rev-vdW-DF2 gives the reaction 5 ZrCp2Cl2(g) + Si2Cl6(g) → ZrSi2(s) + 4 ZrCl4(g) + 25 C2H2(g) (remark: this method missed its lab check, putting depositions too far uphill) an electronic reaction energy of 60.18 eV, a reaction free energy with each gas at 1 bar (200 °C) of 38.63 eV, a reaction free energy with each gas at 1 bar (300 °C) of 34.67 eV and a reaction free energy with each gas at 1 bar (400 °C) of 30.68 eV.

optB88-vdW//rev-vdW-DF2 gives the reaction 3/2 [Al(N(CH3)2)3]2(g) + Ni(CH2CHCH2)Cp(g) → NiAl(s) + Al(N(CH3)2)2Cp(g) + Al(CH2CHCH2)(N(CH3)2)2(g) + 5 CH3NCH2(g) + 5/2 H2(g) (remark: this method missed its lab check, putting depositions too far uphill) an electronic reaction energy of 8.55 eV, a reaction free energy with each gas at 1 bar (200 °C) of 1.97 eV, a reaction free energy with each gas at 1 bar (300 °C) of 0.81 eV and a reaction free energy with each gas at 1 bar (400 °C) of -0.37 eV.

optB88-vdW//rev-vdW-DF2 gives TiSi₂(s) formation via TiF₄(g) + 8 SiH₂I₂(g) → TiSi₂(s) + 4 SiI₄(g) + 2 SiF₂(g) + 8 H₂(g) (remark: this method missed its lab check, putting depositions too far uphill) an electronic reaction energy of 1.88 eV, a reaction free energy with each gas at 1 bar (200 °C) of -0.51 eV, a reaction free energy with each gas at 1 bar (300 °C) of -0.95 eV and a reaction free energy with each gas at 1 bar (400 °C) of -1.39 eV.

optB88-vdW//rev-vdW-DF2 gives the reaction 1/2 [Cu(Me-amd)]2(g) + 5/2 H2O2(g) → Cu(s) + CH3NC(CH3)NCO(g) + 4 H2O(g) (Me-amd: N,N'-dimethylacetamidinate) (remark: this method missed its lab check, putting depositions too far uphill) an electronic reaction energy of -7.20 eV, a reaction free energy with each gas at 1 bar (200 °C) of -8.80 eV, a reaction free energy with each gas at 1 bar (300 °C) of -9.11 eV and a reaction free energy with each gas at 1 bar (400 °C) of -9.42 eV.

optB88-vdW//rev-vdW-DF2 gives the reaction Co(tmeda)Cl2(g) + 2 SiH(CH3)3(g) → Co(s) + tmeda(g) + 2 SiCl(CH3)3(g) + H2(g) (tmeda: tetramethylethylenediamine) (remark: this method missed its lab check, putting depositions too far uphill) an electronic reaction energy of -1.22 eV, a reaction free energy with each gas at 1 bar (200 °C) of -1.87 eV, a reaction free energy with each gas at 1 bar (300 °C) of -1.98 eV and a reaction free energy with each gas at 1 bar (400 °C) of -2.09 eV.